Calculated properties

Compound, Space group, measured, Functional, Formation energy from the elements [eV/atom]
PdAlSi, "F-43m, cubic", -, DFT-PBE, -0.48
NaLiS, P4/nmm, -, HSE06+D3, -1.46
K3H5P4O14, "C2/c, monoclinic", -, DFT (r2SCAN), -2.05
CaAu2Al, "P63/mmc, hexagonal", -, DFT-PBE, -0.67
NaMnBi, "P63mc, hexagonal", -, r2SCAN+rVV10, -0.20
Ba3Cd2Sb4, "C2/m, monoclinic", -, r2SCAN+rVV10, -0.96
Pb2GaNbO6, "Cm, monoclinic", -, DFT (r2SCAN), -2.04
antifluorite Rb2S, Fm-3m, formation enthalpy -83.2 kcal/mol (298 K), r2SCAN+rVV10, -1.23